{"formula": "one H atom captured in an O vacancy in a-InSiZnO_x (In:Si:Zn = 3:1:2)", "case": "site average", "xc": "r2SCAN + transition-state theory", "remark": "a learned potential made the glass; not checked against measurements", "log10 of the lowest-barrier hop's rate per second (charge +1, from H on metal to a hydroxyl, at 100 °C)": 0.4, "log10 of the lowest-barrier hop's rate per second (charge +1, from H on metal to a hydroxyl, at 250 °C)": 4.1, "log10 of the lowest-barrier hop's rate per second (charge +1, from H on metal to a hydroxyl, at 400 °C)": 6.2}
{"formula": "monoclinic ZrO2", "sg": "P21/c", "case": "F–N complex (F_O–N_O), charge -1, spin 1/2, on the O site with 4 Zr at a mean 2.21 Å and the O site with 3 Zr at a mean 2.09 Å, about C1 symmetry, nucleus: Zr with 7 O at 2.08 to 2.26 Å, 3.24 Å from the atom with the most spin", "xc": "HSE06", "remark": "hardly checked against measurements for such a metal; much of the isotropic part may be the PAW potential's error; the isotropic part is numerically unsure by about 3 MHz; the orbital term is left out, and may be large; the isotropic part lacks core polarization", "isotropic ⁹¹Zr hyperfine coupling a [MHz]": 33.2}
{"formula": "hafnon (HfSiO4)", "case": "Bi incorporated on the Hf sublattice (Bi_Hf), M_tot = 0 μ_B at q = +1, M_tot = 1 μ_B at q = 0", "xc": "HSE06", "remark": "such values missed their lab check", "relaxation energy (charge +1, from the geometry of charge 0) [eV]": 1.00, "Huang Rhys factor (charge +1, from the geometry of charge 0)": 16, "effective phonon energy (charge +1, along the +1/0 configuration coordinate) [meV]": 53, "relaxation energy (charge 0, from the geometry of charge +1) [eV]": 1.11, "Huang Rhys factor (charge 0, from the geometry of charge +1)": 18, "effective phonon energy (charge 0, along the +1/0 configuration coordinate) [meV]": 53}
{"formula": "SiH3 adsorbed on Si-terminated NbSi2(10-12) precovered with 3.9 N(CH3)2 per nm²", "case": "1.53 nm² cell", "xc": "rev-vdW-DF2", "shortest bond from adsorbate Si to surface Si [Å]": 2.34, "shortest bond from adsorbate Si to surface Nb [Å]": 2.78, "shortest bond from adsorbate H to surface Nb [Å]": 1.97, "longest Si-H bond length within the adsorbate [Å]": 1.58}
{"formula": "single Au atom adsorbed on Ta(110) at a biaxial strain of −1.5%", "xc": "transition-state theory on RPBE with r2SCAN+rVV10's prefactor", "remark": "not checked against measurements", "rate per path of hopping in the easiest direction (25 °C) [s⁻¹]": 1.4e+06, "rate per path of hopping in the easiest direction (100 °C) [s⁻¹]": 2e+07, "rate per path of hopping in the easiest direction (250 °C) [s⁻¹]": 4.3e+08, "rate per path of hopping in the easiest direction (400 °C) [s⁻¹]": 2.3e+09}
{"formula": "Al3InP4", "sg": "P-43m", "case": "Nb incorporated on the In sublattice (Nb_In), ordered alloy, under the most favorable growth conditions for the defect, Δμ_Nb = -1.45 eV and Δμ_In = 0 eV relative to the elemental phases", "xc": "r2SCAN with HSE06 band edges", "remark": "not checked against measurements", "formation energy with Fermi level at valence band top (charge +2) [eV]": 1.23, "formation energy with Fermi level at valence band top (charge +1) [eV]": 1.70, "formation energy with Fermi level at valence band top (charge 0) [eV]": 2.72, "formation energy with Fermi level at valence band top (charge -1) [eV]": 5.18, "formation energy with Fermi level at valence band top (charge -2) [eV]": 8.12, "formation energy with Fermi level in mid gap [eV]": 2.72}
{"formula": "gaseous LaCl(OEt)", "case": "name: chloro(ethoxo)lanthanum", "xc": "ωB97M-V//ωB97X-D3(BJ)", "remark": "not checked against measurements", "adiabatic ionization energy [eV]": 5.19}
{"formula": "GaN", "case": "F–Fe complex (F_N–Fe_Ga), charge +2, spin 5/2, about Cs symmetry, nucleus: Ga with 4 N at 1.93 to 1.96 Å, 3.2 Å from the atom with the most spin, mean of 2 alike, the lower in isotropic coupling's size of 2 such", "xc": "DD-PBE0 on HSE06 geometries", "remark": "the isotropic part lacks core polarization", "isotropic ⁶⁹Ga hyperfine coupling a [MHz]": 7.50, "axial ⁶⁹Ga hyperfine coupling b (A∥ = a + 2b) [MHz]": 1.41}